{"compound": "RhB", "space_group": "P63/mmc", "system": "(10-11) top surface, current along [-12-10], single crystal with fully diffuse surfaces", "method": "r²SCAN + a Boltzmann size-effect model", "remark": "not checked against measurements; its bulk resistivity comes from a calculation that missed its lab check", "line resistivity at 295 K (5 nm CD, aspect ratio 1) [uOhm cm]": 49.2, "line resistivity at 295 K (10 nm CD, aspect ratio 1) [uOhm cm]": 29.5, "line resistivity at 295 K (20 nm CD, aspect ratio 1) [uOhm cm]": 19.2}
{"compound": "In-Ga-O in the amorphous phase (In:Ga at. ratio 1:1)", "system": "In atom (bonded to 5 O; 3.37 Å from the defect) at interstitial H (charge -1; as a hydroxyl; nearest metals Ga at 2.3 Å, In at 2.5 Å, In at 2.8 Å, In at 3.1 Å and In at 3.4 Å)", "method": "r²SCAN", "remark": "not checked against measurements; a learned potential made the glass; metals trap two of the electrons, and in HSE06 such forms are almost never as stable as charge +1; includes a lasting rearrangement of the glass; without the cell's charged background, about 0.2 eV higher per unit of positive charge; with the core hole its sign may differ", "initial-state In 1s core-level shift (CLS) from the mean In binding energy in the defect-free film [eV]": -0.15, "initial-state contribution to the In 1s binding energy shift, referenced to the same atom with no defect present [eV]": 0.18}
{"compound": "gaseous MoCl5(NCO)", "system": "name: pentachloro(isocyanato)molybdenum", "method": "ωB97M-V//ωB97X-D3(BJ)", "remark": "not checked against measurements; far from the other functionals", "adiabatic ionization energy (AIE) including structural rearrangement of the cation [eV]": 8.74, "electron affinity at the fixed neutral geometry [eV]": 4.79, "EA (adiabatic) [eV]": 5.10, "vertical detachment energy (VDE) of the anion [eV]": 5.22}
{"compound": "AlN", "space_group": "P63mc", "system": "ordered alloy with Si on 1 of 8 Al sites, wurtzite structure, neutral Al7SiN8 cell of symmetry P3m1, in shear on (10-10) along [-12-10], other stresses relaxed", "method": "r²SCAN", "ΔV/V_0 at shear strain γ = 21% [%]": -1.1, "ΔV/V_0 at shear strain γ = 24.5% [%]": -2.0, "ΔV/V_0 at shear strain γ = 28% [%]": -3.2}
{"compound": "hydroxylated w-ZnO(0001) with a bridging OH coverage of 5.6 nm⁻²", "system": "Zn atom (in HOZn; bonded to O, and to 2 O of the surface) of the adsorbed product of the step O-ZnEt* + H2O → O-Zn(OH)* + C2H6 (earlier: ZnEt2 binds at O-H and loses Et as C2H6), θ = 0.92 nm⁻²", "method": "r²SCAN ΔSCF on r²SCAN+rVV10 geometries", "remark": "its lab check passed, but had no case like this; the slab has an unscreened polarization field; the slab's own field lowers the top's lines by roughly 0.2 eV against the substrate's; its calibration, in a metal, may not carry over; the product may have lower forms", "Zn 2p3/2 core ionization energy (relative to the vacuum level of the surface with no adsorbate, calibrated using one experimental peak) [eV]": 1025.05}
{"compound": "In-Ga-O in the amorphous phase (In:Ga at. ratio 1:5)", "system": "O atom (bonded to 3 Ga; 3.64 Å from the defect) at interstitial H (charge +1; as a hydroxyl; nearest metals Ga at 2.4 Å, Ga at 2.5 Å, In at 2.7 Å, Ga at 2.8 Å and Ga at 3.0 Å)", "method": "r²SCAN", "remark": "such values missed their lab check; a learned potential made the glass", "¹⁷O quadrupole coupling C_Q (eQV_zz/h) [MHz]": 3.88, "EFG asymmetry parameter η": 0.46}
{"compound": "the gas-phase dissociative ionization e⁻ + Rh(C2H4) → Rh⁺ + C2H4 + 2 e⁻", "method": "r²SCAN-D4//ωB97X-D3(BJ)", "remark": "not checked against measurements; an atom's spin-orbit lowering may be too small", "thermodynamic threshold energy at 0 K [eV]": 9.62}
{"compound": "atomic O adsorbed on hydroxylated monoclinic ZrO₂(001), with 7.5 bridging OH per nm²", "system": "θ = 0.93 nm⁻²", "method": "r²SCAN+rVV10", "remark": "a bond of the surface opens", "surface deformation energy [eV]": 1.96, "adsorbate-surface interaction energy E_int at the adsorbed geometry [eV]": -4.27, "E_c^nl contribution to E_ads [eV]": -0.12, "ΔZPE of adsorption [eV]": 0.09, "highest-frequency harmonic mode of the adsorbate [cm⁻¹]": 937}